Simulation summary

r²SCAN+rVV10 run on Br3Cl3NbRb [R3m] finished: distance to the next valence band = 0.00 eV
r²SCAN+rVV10 run on Cl6I2Na3Pa [C2/m] finished: computed band gap = 1.1 eV